Simulation summary

formula & case & method & remark & weight of the assigned motion in the band [%] \\
\hline
Q³ α-cristobalite SiO$_{2}$(101) surface (4.9 SiOH nm⁻²) & band of the La-O stretch of O bonded to Hf and La (mixed with the skeletal bend at Hf bonded to three N and O; 2 modes per cell) at the reacting site after the step La-O-H* + Hf(NMe2)4 → La-O-Hf(NMe2)3* + HNMe2 (earlier: LaCp3 binds at O-H and loses Cp as CpH, then H2O replaces the grafted group's Cp with OH, releasing CpH (twice)), cell area 1.6 nm² & r2SCAN+rVV10 & other bonds also changed, which the equation doesn't show; the product may have lower forms; less sure, as it couples to atoms that were held & 41 \\
β-Si$_{3}$N$_{4}$(10-10) with 4.5 NH$_{2}$/nm² and 4.5 NH/nm² & band of the scissor of NH2 bonded to Hf and Si (mixed with the scissor of NH2 bonded to Si; one mode per cell) at the reacting site after the step N-H* + HfCl4 → N-HfCl3* + HCl, cell area 1.3 nm² & r2SCAN+rVV10 & the product may have lower forms & 49 \\